Formula & Space group & System & Method & Median MFP of heat-carrying phonons [nm] & Median heat-carrier speed [km/s] & Median phonon scattering time for heat-carrying modes [ps] \\
\hline
Ba3P3N7 & P2/c & at 600 K & r²SCAN & 44 & 2.9 & 13 \\
BaBe2(BO3)2 & Fddd & at 600 K & r²SCAN & 2.5 & 2.8 & 1.2 \\
CaHI & P4/nmm & at 600 K & r²SCAN+rVV10 & 17 & 2.1 & 7.1 \\
Cs2Li2SiO4 & P-1 & at 300 K & r²SCAN & 13 & 1.9 & 8.3 \\
monazite-type LaAsO4 & - & at 300 K & r²SCAN & 14 & 2.4 & 5.3 \\
calcium copper magnesium oxide (CaCuMg30O32) & P4/mmm & at 600 K & r²SCAN & 100 & 6.1 & 18 \\
Pt5Se4 & P21/c & at 600 K & r²SCAN & 30 & 1.8 & 16 \\
alpha-PtO2 & P-3m1 & at 600 K & r²SCAN+rVV10 & 140 & 4.0 & 27 \\
zinc indium gallium telluride (ZnInGaTe4) & I-4 & at 600 K & r²SCAN+rVV10 & 35 & 1.6 & 20 \\
hafnium boride (HfB12) & Fm-3m & at 300 K & r²SCAN & 4.7 & 4.6 & 0.78 \\
tetragonal YOF & - & at 300 K & r²SCAN & 4.2 & 3.8 & 1.4 \\
calcium titanium nitride (Ca4TiN4) & P-1 & at 300 K & r²SCAN & 26 & 3.8 & 6.4 \\